Calculated properties

compound & space group & method & remark & density ρ [g cm⁻³] \\
\hline
Bi5Ge2O12 & C2/m & r2SCAN & - & 8.68 \\
Ni4PdZn5 & P4/mmm & r2SCAN & elastically unstable & 9.22 \\
SrLaMgNbO₆ & I4̄, #82 & r2SCAN & - & 5.79 \\
Sr-Ag-Au-Ga compound Sr₂Ag₄AuGa₃ & P4̄m2, #115 & r2SCAN & - & 7.58 \\